Calculated properties

At the PET-MAD-S 1.6+D3(BJ) (machine-learned potential) level, Zr2PbGeS6Se2 [Cm] (+0.5% biaxial strain in the (100) plane) shows an elastic strain energy of 0.305 meV/atom and an average in-plane stress (tensile positive) of 0.388 GPa.
At the DFT (PBEsol) level, ordered AlAs₀.₂Sb₀.₈ [R3m] (+3% [11̄00] uniaxial strain) shows an elastic strain energy of 6.202 meV/atom and a tension-positive uniaxial stress of 2.389 GPa.
At the DFT (LDA) level, beta-InSe (+1% [11̄00] uniaxial strain) shows an elastic strain energy of 0.392 meV/atom and a tension-positive uniaxial stress of 0.604 GPa.
According to GFN1-xTB (tight binding), InAlP2 [P-4m2] (+0.5% biaxial strain in the (110) plane) has an elastic strain energy of 0.314 meV/atom and an average in-plane stress (tensile positive) of 0.420 GPa.
At the DFT (PBEsol) level, GeSi2 [P-3m1] (+0.5% biaxial strain in the (0001) plane) shows an elastic strain energy of 0.653 meV/atom and an average in-plane stress (tensile positive) of 1.001 GPa.
According to PET-OMat-S (machine-learned potential), Ti₆O [P3̄1m] ([0001] axis strained by +3.6%, remaining dimensions unchanged) has an elastic strain energy of 13.37 meV/atom and a tension-positive uniaxial stress of 7.552 GPa.
According to PET-OMat-S (machine-learned potential), B1 AlN ((001) biaxial strain, ε = -1.2%) has an elastic strain energy of 3.179 meV/atom and an average in-plane stress (tensile positive) of -5.277 GPa.
At the DFT (r2SCAN) level, Y₂O₂Te [I4/mmm] (+1.6% [100] uniaxial strain) shows an elastic strain energy of 2.604 meV/atom and a tension-positive uniaxial stress of 2.806 GPa.
According to MS0, InCu₂Mg₃ [P4/mmm] ((001) biaxial strain, ε = -0.75%) (remark: doubtful: the k-mesh, or the interpolation on it, may be too coarse) has an elastic strain energy of 0.798 meV/atom and an average in-plane stress (tensile positive) of -0.795 GPa.
At the rVV10 level, galena (PbS) [Fm3̄m] ([110] axis strained by +3%, remaining dimensions unchanged) shows an elastic strain energy of 6.827 meV/atom and a tension-positive uniaxial stress of 2.589 GPa.
According to DFT (LDA), CdSbO₂F [P2₁/m] ((100) biaxial strain, ε = +1%) has an elastic strain energy of 1.325 meV/atom and an average in-plane stress (tensile positive) of 1.391 GPa.
At the optB88-vdW level, alpha-SnSe [Pnma] (under +4.5% shear between [010] and [100]) shows an elastic strain energy of 0.965 meV/atom and a shear stress of 0.252 GPa.
According to DFT (r2SCAN), ordered Mg₀.₄Cd₀.₄Hg₀.₂Te [Imm2] (ε_biax = +1.6% in the (100) plane, all other strains zero) has an elastic strain energy of 4.778 meV/atom and an average in-plane stress (tensile positive) of 1.328 GPa.
At the PET-OMAD-S (machine-learned potential) level, Al₆P₂AsSb₃ [P3m1] ((112̄0) biaxial strain, ε = +3%) shows an elastic strain energy of 16.14 meV/atom and an average in-plane stress (tensile positive) of 3.346 GPa.
At the DFT (PBEsol) level, ZrAuIn [F-43m] (-1.5% biaxial strain in the (111) plane) shows an elastic strain energy of 7.329 meV/atom and an average in-plane stress (tensile positive) of -3.539 GPa.
According to DFT (PBEsol), ordered In₀.₂₅Al₀.₇₅P₀.₅As₀.₅ [Amm2] (+1.2% [100] uniaxial strain) has an elastic strain energy of 1.030 meV/atom and a tension-positive uniaxial stress of 1.214 GPa.
According to GFN1-xTB (tight binding), 3R-WS₂ [R3m] (-1.2% [11̄00] uniaxial strain) (remark: doubtful: it relaxed to a cell whose proportions differ from the given one's by over 8%) has an elastic strain energy of 1.534 meV/atom and a tension-positive uniaxial stress of -2.454 GPa.
At the rev-vdW-DF2 level, AlScYN₃ [P3m1] ([11̄00] axis strained by +2.4%, remaining dimensions unchanged) shows an elastic strain energy of 6.880 meV/atom and a tension-positive uniaxial stress of 8.058 GPa.
At the MACE-MPA-0 (machine-learned potential) level, Al₃NiCoRu [P4mm] ((110) biaxial strain, ε = +1%) shows an elastic strain energy of 2.701 meV/atom and an average in-plane stress (tensile positive) of 3.391 GPa.
At the DFT (LDA) level, GaGeO3 [P-31m] (-3.6% uniaxial strain along [11-20], other dimensions held) shows an elastic strain energy of 14.61 meV/atom and a tension-positive uniaxial stress of -10.95 GPa.
According to SevenNet-l3i5 (machine-learned potential), ZnNaAsO₄ [I4̄] (+1% [100] uniaxial strain) has an elastic strain energy of 0.174 meV/atom and a tension-positive uniaxial stress of 0.370 GPa.
At the mBEEF level, zincblende ZnTe (under +2.25% shear between [001] and [110]) shows an elastic strain energy of 2.283 meV/atom and a shear stress of 0.663 GPa.
According to PET-OMat-S+D3(BJ) (machine-learned potential), GaIn₂N₃ [P3̄m1] ((0001) biaxial strain, ε = +1%) has an elastic strain energy of 2.995 meV/atom and an average in-plane stress (tensile positive) of 4.052 GPa.
According to vdW-DF, Cs2MoO2S2 [C2/c] (-3.6% biaxial strain in the (001) plane) has an elastic strain energy of 10.51 meV/atom and an average in-plane stress (tensile positive) of -1.614 GPa.
According to PET-OMat-S (machine-learned potential), ordered BaHf₀.₅Zr₀.₅O₃ [P4/mmm] ((001) biaxial strain, ε = -1.6%) has an elastic strain energy of 8.440 meV/atom and an average in-plane stress (tensile positive) of -5.825 GPa.
According to r2SCAN+D3(BJ)+SOC, Ti₂Ba₃O₇ [Fmm2] (-1.5% [010] uniaxial strain) has an elastic strain energy of 1.712 meV/atom and a tension-positive uniaxial stress of -2.605 GPa.
According to DFT (LDA), half-Heusler FeTaSb (ε_biax = +2.4% in the (111) plane, all other strains zero) has an elastic strain energy of 25.31 meV/atom and an average in-plane stress (tensile positive) of 9.850 GPa.
At the DFT (r2SCAN) level, ordered HgS₀.₅Te₀.₅ [P4̄m2] (ε_biax = +3% in the (001) plane, all other strains zero) shows an elastic strain energy of 16.18 meV/atom and an average in-plane stress (tensile positive) of 2.637 GPa.
According to rVV10, SnHf₂SSe₅ [Cm] (+3% [010] uniaxial strain) has an elastic strain energy of 6.200 meV/atom and a tension-positive uniaxial stress of 2.514 GPa.
At the DFT (PBEsol) level, Cu2CdSnSe3Te [Cm] (-1.5% biaxial strain in the (010) plane) shows an elastic strain energy of 3.384 meV/atom and an average in-plane stress (tensile positive) of -1.412 GPa.
At the PET-OMat-S+D3(BJ) (machine-learned potential) level, SiC [Imm2] ((001) biaxial strain, ε = +1.5%) shows an elastic strain energy of 8.915 meV/atom and an average in-plane stress (tensile positive) of 8.063 GPa.
At the PET-OMat-S (machine-learned potential) level, ordered Si₀.₅Ge₀.₅ [P6̄m2] (under +2.4% shear between [0001] and [112̄0]) shows an elastic strain energy of 1.842 meV/atom and a shear stress of 1.114 GPa.